{"formula": "K2LaSbTe4", "sg": "P2/m", "xc": "r2SCAN+rVV10 shifted to the HSE06 gap", "principal refractive index at 589 nm (axis nearly normal to the ab plane)": 3.21, "index of refraction at 4° to the a-axis for a wavelength of 589 nm": 4.06, "index of refraction for b-polarized light (589 nm)": 4.32}
{"formula": "CaAlSiO4F", "sg": "C2/c", "xc": "r2SCAN shifted to the HSE06 gap", "refractive index at 589 nm at 24° to the c axis": 1.64, "index of refraction at 48° to the a-axis for a wavelength of 589 nm": 1.65, "index of refraction for b-polarized light (589 nm)": 1.66}
{"formula": "triclinic ordered Cs0.5K0.5H2", "sg": "P1", "xc": "r2SCAN shifted to the HSE06 gap", "refractive index at 589 nm in a direction 38° from the b axis": 1.63, "index of refraction at 38° to the a-axis for a wavelength of 589 nm": 1.65, "refractive index at 589 nm at 55° to the c axis": 1.70}
{"formula": "orthorhombic RbCeCdS3 (rubidium cerium cadmium sulfide)", "sg": "Cmcm", "xc": "r2SCAN+rVV10 shifted to the HSE06 gap", "a-axis refractive index at 589 nm": 2.10, "index of refraction for b-polarized light (589 nm)": 1.99, "RI at 589 nm (along c)": 2.08}
{"formula": "monoclinic RbO3 (rubidium oxide)", "sg": "P21/c", "xc": "r2SCAN shifted to the HSE06 gap", "index of refraction at 5° to the a-axis for a wavelength of 589 nm": 1.47, "index of refraction for b-polarized light (589 nm)": 1.57, "principal refractive index at 589 nm (axis nearly normal to the ab plane)": 1.80}
{"formula": "monoclinic CaPb2(BO3)2", "sg": "C2/m", "xc": "r2SCAN shifted to the HSE06 gap", "refractive index at 589 nm at 15° to the c axis": 2.03, "index of refraction for b-polarized light (589 nm)": 2.17, "index of refraction at 19° to the a-axis for a wavelength of 589 nm": 2.29}
{"formula": "rhombohedral Na4Cr3VO8 (sodium chromium vanadium oxide)", "sg": "R-3m", "xc": "r2SCAN+U shifted to the HSE06 gap", "n⊥c (λ = 589 nm)": 2.06, "RI at 589 nm (along c)": 1.88}
{"formula": "C6H10Cl2Cu2N2O2", "sg": "C2/c", "xc": "r2SCAN+rVV10 shifted to the HSE06 gap", "refractive index at 589 nm at 31° to the c axis": 1.64, "index of refraction for b-polarized light (589 nm)": 1.78, "index of refraction at 40° to the a-axis for a wavelength of 589 nm": 1.81}
{"formula": "RbLiSiH6", "sg": "P312", "xc": "r2SCAN shifted to the HSE06 gap", "n⊥c (λ = 589 nm)": 1.74, "RI at 589 nm (along c)": 1.72}
{"formula": "orthorhombic MgBeB14 (magnesium beryllium boride)", "sg": "Imma", "xc": "r2SCAN shifted to the HSE06 gap", "a-axis refractive index at 589 nm": 3.23, "index of refraction for b-polarized light (589 nm)": 3.15, "RI at 589 nm (along c)": 3.16}
{"formula": "monoclinic CaC8O4F4·4H2O", "sg": "P21/m", "xc": "r2SCAN+rVV10 shifted to the HSE06 gap", "refractive index at 589 nm nearly parallel to a*": 1.54, "refractive index at 589 nm at 4° to the c axis": 1.78, "index of refraction for b-polarized light (589 nm)": 1.81}
{"formula": "tetragonal SrGa2S4 (strontium gallium sulfide)", "sg": "I422", "xc": "r2SCAN shifted to the HSE06 gap", "n⊥c (λ = 589 nm)": 2.22, "RI at 589 nm (along c)": 2.38}
{"formula": "monoclinic Fe3(P2O7)2", "sg": "P21/c", "xc": "r2SCAN+U shifted to the HSE06 gap", "index of refraction for b-polarized light (589 nm)": 1.74, "refractive index at 589 nm normal to the bc plane": 1.84, "RI at 589 nm (along c)": 1.88}
{"formula": "monoclinic CuGe2P3", "sg": "Cc", "xc": "r2SCAN shifted to the HSE06 gap", "RI at 589 nm (along c)": 4.53, "refractive index at 589 nm normal to the bc plane": 4.50, "index of refraction for b-polarized light (589 nm)": 5.07}
{"formula": "triclinic As2OS2", "sg": "P1", "xc": "r2SCAN+rVV10 shifted to the HSE06 gap", "index of refraction at 28° to the a-axis for a wavelength of 589 nm": 2.70, "refractive index at 589 nm at 48° to the c axis": 2.78, "refractive index at 589 nm in a direction 16° from the b axis": 3.36}
{"formula": "trigonal TlY(SeO4)2", "sg": "P-3m1", "xc": "r2SCAN shifted to the HSE06 gap", "n⊥c (λ = 589 nm)": 1.71, "RI at 589 nm (along c)": 1.74}